Simulation summary

r2SCAN+U run on tetragonal CeCmV2O8 (I-4m2, no. 119) finished: net moment = 8 μB per formula unit, magnetisation = 0.53 T
r2SCAN+rVV10 shifted to the HSE06 gap run on K2NaTlAs2 (Ibam) finished: refractive index at long wavelengths = 2.99, electronic permittivity = 8.96, refractive index at 589 nm = 3.50, birefringence at long wavelengths = 0.262, birefringence at 589 nm = 1.163, onset of direct absorption at 1 per μm = 1.12 eV